DFT results

| Compound | Symmetry | Case | Method | Remark | Result |
|---|---|---|---|---|---|
| Cu2O(100) with 5.6 bridging OH per nm² (a model of copper's native oxide) | - | reaction O-[C4H12NSi]* + MoCl5 → O-MoCl4* + [C4H12NSi]Cl at a full inhibitor layer of bis(dimethylamino)dimethylsilane (bound by SiMe2(NMe2)2 + H* → SiC4H12N* + C2H7N; 1.4 per nm²), less one molecule per cell,, 1.43 nm² cell | HSE06-D3(BJ)//r2SCAN+rVV10 | not checked against measurements | transition-state energy (relative to the separated reactants) 0.27 eV |
| wurtzite GaN | P63mc | Cl on N's site, charge +2, atom: Ga with 3 N at 1.88 to 1.89 Å and 1 Cl at 2.37 Å, 2.4 Å from the defect | r2SCAN ΔSCF | such values missed their lab check, which had only other elements | core-level Ga 2p binding-energy shift (relative to the perfect crystal) 1.49 eV; initial-state part of the Ga 2p shift (relative to the perfect crystal) 1.55 eV; final-state (screening) part of the Ga 2p shift (relative to the perfect crystal) -0.06 eV |